Calculated properties

We ran PBEsol on HSE06 geometries on W on Ga's site with added H (charge +4; 2.8 Å into the amorphous InGa3Zn2O8 from the interface; nearest its centre are H at 1.7 Å, W at 1.7 Å and O at 1.9 Å) in a stack of a-Al₂O₃ on a-InGa₃Zn₂O₈ (remark: atoms' shifts narrowly missed their lab check; one small model of the interface; includes a wider rearrangement of the stack; a lower structure may be missing) and found that its initial-state Zn 2p binding-energy shift caused by the defect (one atom 4.1 Å from the defect's centre) is 0.52 eV, its initial-state O 1s binding-energy shift caused by the defect (one atom 4.5 Å from the defect's centre) is 0.30 eV, its initial-state O 1s binding-energy shift caused by the defect (one atom 4.6 Å from the defect's centre) is 0.58 eV and its initial-state Zn 2p binding-energy shift caused by the defect (one atom 4.6 Å from the defect's centre) is 0.62 eV.

We ran PBEsol on HSE06 geometries on an O vacancy (charge 0; 2.5 Å into the amorphous InGa3Zn2O8 from the interface; nearest its centre are Zn at 1.6 Å, In at 1.6 Å and Ga at 2.1 Å) in a stack of amorphous HfO2 on amorphous InGa3Zn2O8 (remark: atoms' shifts narrowly missed their lab check; one small model of the interface) and found that its initial-state Zn 2p binding-energy shift caused by the defect (one atom 3.4 Å from the defect's centre, the higher in value of 2 sorts there) is 0.12 eV, its initial-state O 1s binding-energy shift caused by the defect (one atom 3.4 Å from the defect's centre) is 0.08 eV and its initial-state O 1s binding-energy shift caused by the defect (one atom 3.5 Å from the defect's centre) is 0.03 eV.

We ran PBEsol on HSE06 geometries on an O vacancy (charge 0; 1.6 Å into the amorphous In3GaZn2O8 from the interface; nearest its centre are Zn at 1.9 Å, In at 2.2 Å and In at 2.2 Å) in a stack of a-HfO₂ on a-In₃GaZn₂O₈ (remark: atoms' shifts narrowly missed their lab check; one small model of the interface) and found that its initial-state Zn 2p binding-energy shift caused by the defect (one atom 1.9 Å from the defect's centre) is 0.70 eV, its initial-state In 3d binding-energy shift caused by the defect (one atom 2.2 Å from the defect's centre, the lower in value of 2 sorts there) is 0.29 eV, its initial-state In 3d binding-energy shift caused by the defect (one atom 2.2 Å from the defect's centre, the higher in value of 2 sorts there) is 0.44 eV, its initial-state Hf 4f binding-energy shift caused by the defect (one atom 2.4 Å from the defect's centre) is 0.13 eV, its initial-state O 1s binding-energy shift caused by the defect (one atom 2.4 Å from the defect's centre) is 0.58 eV and its initial-state O 1s binding-energy shift caused by the defect (one atom 2.6 Å from the defect's centre, the lower in value of 2 sorts there) is 0.34 eV.